Calculated properties

m-ZrO₂, tantalum–chlorine defect pair (Ta_Zr–Cl_O), charge -1, spin 1/2, on the O site with 3 Zr at a mean 2.09 Å, about C1 symmetry, nucleus: O with 2 Zr at 2.06 to 2.13 Å and 1 Ta at 2.09 Å, 2.09 Å from the atom with the most spin by hybrid DFT (HSE06) (remark: this charge is never the stable one) -> principal ¹⁷O hyperfine value (smallest in size) -2.64 MHz, principal ¹⁷O hyperfine value (middle in size) 4.51 MHz, principal ¹⁷O hyperfine value (largest in size) 6.20 MHz, core-polarization part of the isotropic ¹⁷O hyperfine coupling -0.04 MHz